First-principles data

Within HSE, a neutral Ga-on-Se antisite (site 1 of 2) in GaY6As2Se3 (C2/m) (vs. pure elements, 36 atoms/cell) (remark: doubtful: it includes the strain energy of another functional's geometry) is found to have a ΔE_f of 3.28 eV.
The neutral Hf vacancy (6-fold site) in Hf4C3Ge (P63/mmc) (vs. pure elements, 48 atoms/cell) was studied in LDA (remark: doubtful: it includes the strain energy of another functional's geometry), where its ΔE_f equals 8.86 eV.
Within GGA-PBEsol, the neutral Fe vacancy in Ni5Pd2Fe (Pbam) (vs. pure elements, 32 atoms/cell) is found to have a ΔE_f of 1.76 eV.
Within GGA-PBEsol, the neutral Pt vacancy in PtEuSi (P213) (vs. pure elements, 24 atoms/cell) is found to have a ΔE_f of 2.75 eV.
The neutral Mn vacancy in AlCr3Mn2Se8 (R-3m) (vs. pure elements, 28 atoms/cell) was studied in HSE (remark: doubtful: it includes the strain energy of another functional's geometry), where its ΔE_f equals 3.55 eV.
A neutral Li-on-Sc antisite in NiScLiSi (F-43m) (vs. pure elements, 32 atoms/cell) was studied in LDA (remark: doubtful: it includes the strain energy of another functional's geometry), where its ΔE_f equals 1.71 eV.
Within r²SCAN+D3(BJ), a neutral Ti-on-Al antisite (next to 6 Al, 3 Nb and 3 Ti) in Al2NbTi5C4 (P3m1) (vs. pure elements, 48 atoms/cell) is found to have a ΔE_f of 1.09 eV.
Neutral Li in an interstitial position in double perovskite NaCs2SbCl6 (vs. pure elements, 30 atoms/cell) was studied in AM05 (remark: doubtful: it includes the strain energy of another functional's geometry), where its ΔE_f equals -0.44 eV.